Ga interstitial near the interface of noncrystalline SiO2 on noncrystalline InGaZnO4 (model 2), 2.3 Å from interface 2 in a-SiO2, bonded to 4 O for q = +3 and to 1 O for q = +1; r2SCAN (remark: one site in one model; not converged with the cell's size; its depth differs with its charge; the same calculation in HSE06 missed its lab check); spacing of the (q/q−1) and (q+1/q) charge transition levels, U_eff = ε(q/q−1) − ε(q+1/q), at q = +2 -0.85 eV
Mo (Im-3m), adsorbed S* on the (110) facet, surface: vicinal (5 4 -1), unreconstructed, step direction: [1-11], terrace width: 11.5 Å, coverage: 1 S per 8.1 Å of step, site: step, Mo neighbors: 2 terrace + 1 step foot; PBEsol; height relative to the unrelaxed step edge -0.46 angstrom; Δx from the unrelaxed step edge (+x towards the lower terrace) 2.98 angstrom; nearest S–Mo separation 2.41 angstrom
Co substituting for Ti at the (131) twin boundary in C54 TiSi2, 2.74 solute atoms per nm², with a the shortest axis and c the longest; LAK + Landauer transport (remark: the same calculation in r2SCAN missed its lab check on pure metals' clean boundaries; may not be converged); increase in resistance-area product over the clean boundary 0.21 fΩ m²; AR 2.12 fΩ m²; electron reflection coefficient R (mean) 57.1 %; area-normalized Landauer conductance 0.2694 ×10¹⁵ S/m²
Ru(0001) slab with an ordered (2×2) overlayer of O adatoms in threefold hcp positions (¼ monolayer), F atom (in F5W; bonded to W, and to Ru of the surface; one of 2 alike) of the adsorbed product of the step WF6 → WF5* + F*, adsorption density 0.99 nm⁻²; r2SCAN ΔSCF on r2SCAN+rVV10 geometries (remark: not checked against measurements; the product may have lower forms); F 1s binding energy shift relative to F bonded to W in gas-phase WF6 (work function of the adsorbate-free surface added) -3.50 eV; F 1s BE shift, initial-state part (adsorbate-free surface WF added, reference: F bonded to W in gas-phase WF6) -0.88 eV; electronic relaxation part of the work-function-corrected fluorine 1s XPS shift vs. F attached to W in WF6 vapour (Φ of the adsorbate-free surface added) -2.62 eV
solid Cr(C6H5Cl)(CO)3 (C6H5Cl has SMILES Clc1ccccc1), molecular crystal, P212121, Z = 4 (primitive cell); r2SCAN+rVV10//rev-vdW-DF2 (remark: the same calculation in rev-vdW-DF2 missed its lab check on differences between like compounds); E_sub (no ZPE or thermal corrections) 115.2 kJ/mol; enthalpy of sublimation at 298 K 109.1 kJ/mol
fluorinated (111)-oriented slab of bixbyite Y2O3 with 3.1 × 10¹⁴ fluorine atoms per cm², ligand transfer F* + SiHCl(CH3)2 → Cl* + SiHF(CH3)2, which hands Cl to a top Y atom (originally bonded to 3 O and 3 F), lateral cell area of 1.94 nm²; transition-state theory on rev-vdW-DF2//r2SCAN+rVV10 (remark: r2SCAN+rVV10 missed its lab check on barriers; the reagent may bind far more strongly at the surface's O); log10 of the first-order rate constant in s⁻¹ for reaction of the adsorbed reactant at 150 °C 0.0; log10 of the first-order rate constant in s⁻¹ for reaction of the adsorbed reactant at 250 °C 2.3; log10 of the first-order rate constant in s⁻¹ for reaction of the adsorbed reactant at 350 °C 3.9
amorphous indium hafnium zinc oxide (In:Hf:Zn = 3:1:2 in atomic ratio) with interstitial hydrogen, averaged across sites, EF at the CBM, relative to half the H2 energy; HSE06 (remark: a learned potential made the glass; not checked against measurements); formation energy of the defect in the +1 charge state -0.48 eV; ΔEf for q = -1, considering only hydridic H for q = -1 0.70 eV
Zn/Hf co-substituted AlN in the layered hexagonal phase, kept flat, with cation-site fractions of 8.33% and 8.33%, respectively, +1% biaxial strain relative to the wurtzite phase's (0001) plane, one Al40Zn4Hf4N48 SQS cell; r2SCAN+rVV10; effective coordination number of Al 3.6; mean bond distance of Al to its bonded neighbours 1.856 angstrom; effective coordination number of Zn 3.7; mean bond distance of Zn to its bonded neighbours 1.968 angstrom; effective coordination number of Hf 4.3; mean bond distance of Hf to its bonded neighbours 2.022 angstrom
substitutional boron on an ruthenium site in a-Ru50Zr50, average over sites; r2SCAN (remark: this method missed its lab check; a learned potential made the glass; only 1 site gave a value; sites were chosen for an easy hop of the host's atom); vacancy-hop activation energy relative to Ru self-diffusion (migration barrier difference minus binding energy) 0.52 eV
2H-WSe2 (P63/mmc) substitutionally doped with chlorine to 6.7×10²⁰ cm⁻³ (2.08% of the selenium sites), bulk layered host at its undoped r2SCAN+rVV10 lattice constants, regularly spaced neutral dopants, without spin-orbit effects; r2SCAN on r2SCAN+rVV10 geometries (remark: not checked against measurements); energy of the lowest split conduction-band-edge level in the doped crystal relative to the undoped edge -0.116 eV; spectral weight of the lowest CBM-derived level 46 %; energy of the second-lowest split conduction-band-edge level in the doped crystal relative to the undoped edge -0.013 eV; spectral weight of the second-lowest sublevel of the split CBM 44 %
the gas-phase ion-pair formation e⁻ + NbCl5(thf) → NbCl5⁻ + THF⁺ + e⁻, thf: tetrahydrofuran; B2GP-PLYP-D3(BJ)//ωB97X-D3(BJ) (remark: not checked against measurements); thermodynamic energy threshold E_thr at 0 K 7.33 eV
W(110)-(2×1) with 0.5 ML of O in threefold hollow sites, Cl atom (in ClMoO2; bonded to Mo) of reacted MoO2Cl2 (split into ClMoO2 (on W) and Cl (on W)), adsorption density 0.88 nm⁻²; r2SCAN ΔSCF on r2SCAN+rVV10 geometries (remark: its lab check passed, but had no case like this; other products may be lower); EB(Cl 2p3/2) (EF = 0, calibrated to one experimental line) 198.38 eV
O-deficient Mg-doped monoclinic ZrO2 (P21/c), 3.12% of cations replaced by Mg, 1.56% of O sites vacant to balance the dopant and 1.56% more vacant and uncompensated, σ = 0, single SQS configuration, Zr31MgO62; r2SCAN+rVV10 (remark: not checked against measurements); short lattice constant of the pseudocubic cell 5.135 angstrom; intermediate pseudocubic lattice constant 5.215 angstrom; longest pseudocubic axis 5.292 angstrom
amorphous Ga2O3, O atom (bonded to 2 Ga; 3.71 Å from the defect) at an O vacancy holding one H (charge +1; as H on metal; the missing O was bonded to 3 Ga; nearest metals Ga at 1.7 Å, Ga at 2.1 Å, Ga at 2.3 Å, Ga at 3.3 Å and Ga at 3.3 Å); LAK on r2SCAN geometries (remark: such values missed their lab check; a learned potential made the glass); ¹⁷O C_Q 5.61 MHz
W-substituted R3m InGaZnO4 (In-site fraction 4%, dopant density 4.9×10²⁰ cm⁻³), Ga and Zn on distinct layers, neutral supercell dopants, host r2SCAN lattice constants, 3m site symmetry, SOC neglected; LAK on r2SCAN geometries (remark: the same calculation in HSE06 missed its lab check; the band is ill-defined, so it's taken as rigid; dopant states pin the Fermi level, so the carrier count is an estimate); EF − EV 2.570 eV; absorption-edge blueshift 0.595 eV
m-HfO2, defect pair of Hf-site Ba and O-site F (BaHf–FO), at the O site with 3 Hf neighbors (average distance 2.08 Å), spin moment 1 μB in the +2 charge state and 0 μB in the +1 charge state; HSE06 (remark: such values missed their lab check); ħΩ (charge +2, +2/+1 configuration coordinate) 25 meV; reorganization energy in charge state +1, from the optimized geometry of charge state +2 1.52 eV; S (q = +1, from the q = +2 geometry) 47; ħΩ (charge +1, +2/+1 configuration coordinate) 29 meV; photoluminescence linewidth at 0 K for recombination of a conduction-band electron with the defect in charge state +2 0.59 eV
bare rutile SnO2(110), ordered monolayer of the thiol C6H6S (R-SH → RS* + H*, R = phenyl, H* on a surface anion), 2.33 molecules per nm², 1 per cell; BEEF-vdW on rev-vdW-DF2 geometries (remark: this kind of calculation missed its lab check; sensitive to the slab's thickness; such changes were mostly too negative); work function change upon coating (vacuum level shift, no band bending) -1.08 eV
AlN, defect pair of Al-site Ca and Al-site Li (CaAl–LiAl), charge 0, spin 1/2, about C1 symmetry, nucleus: N with 1 N at 1.39 Å, 2 Al at 1.99 to 2.01 Å, 1 Li at 2.04 Å and 1 Ca at 2.48 Å, with the most spin; HSE06; smallest-magnitude principal value of the ¹⁴N hyperfine tensor -3.70 MHz; ¹⁴N A-tensor eigenvalue of intermediate magnitude -4.60 MHz; A(¹⁴N) principal value (largest in magnitude) 60.5 MHz; core-polarization contribution to the ¹⁴N isotropic hyperfine coupling constant -21.1 MHz
La-substituted R3m InGaZnO4 (In-site fraction 6.25%, dopant density 7.7×10²⁰ cm⁻³), crystal with separate Ga and Zn layers, neutral dopants in a periodic supercell, undoped r2SCAN lattice parameters, without SOC; r2SCAN (remark: the same calculation in HSE06 missed its lab check); theoretical ΔEg on doping (host-like band edges) 0.087 eV
AlH3(N(CH3)3) adsorbed on Rh(111) precovered with 1.9 acac per nm², 1.57 nm² cell, acac: acetylacetonate; optB88-vdW//rev-vdW-DF2 (remark: the same calculation in rev-vdW-DF2 missed its lab check on clean surfaces; it may split as it lands; the clean surface's cell may differ in width); coverage-induced change in adsorption energy from the clean surface (positive if weaker) 0.23 eV
baddeleyite (ZrO2), O-site N (NO), on O bonded to 3 Zr at 2.09 Å on average, magnetization 0 μB per cell at charge +3 and 1 μB per cell at charge +2, not the lowest-energy form at charge +2; r2SCAN (remark: one charge is never the lowest (negative U); the spin is unsure; a lower electronic state was found; one vibration describes it poorly; from an extrapolated curve; such values missed their lab check); S (q = +2, from the q = +3 geometry) 100
Pmc21 MgZnO2 doped with 1.3×10^21 cm^-3 Sb on Mg sites (6.25% substitution), ordered-alloy crystal, periodically repeated neutral dopant, fixed undoped r2SCAN cell, mirror-only (m) site, no spin–orbit coupling; r2SCAN (remark: the same calculation in HSE06 missed its lab check; another form is close in energy, and other methods may prefer it); theoretical Eg(charged) − Eg(neutral) for the undoped host with as many extra electrons in jellium -0.030 eV; absorption-edge blueshift for the pristine host with as many added electrons and a uniform compensating background 1.085 eV; optical mass of the pristine host at the same free-electron density with compensating jellium 0.505 m0; Drude plasma frequency of the pristine host with the same electron concentration and a uniform compensating background 1.90 eV
S/Cu(100) (single adatom); PBEsol (remark: not checked against measurements); E_ads (vs. isolated atom, negative = bound) -5.456 eV
amorphous In-Ga-Zn oxide (In:Ga:Zn = 2:1:3), Zn atom (neighbours O at 1.93, 2.02 and 2.05 Å; H at 1.59 Å; nearest metal In at 2.82 Å; 1.59 Å from the defect) at an O vacancy holding two H (charge 0; as two H on metals; the missing O was bonded to 1 Ga and 3 Zn; nearest metals Zn at 1.9 Å, Zn at 2.0 Å, Zn at 2.5 Å, Ga at 3.2 Å and Zn at 3.3 Å); HSE06 on r2SCAN geometries (remark: such values missed their lab check; a learned potential made the glass); zinc-67 quadrupolar coupling C_Q -28.8 MHz; asymmetry ηQ of the quadrupole coupling tensor 0.15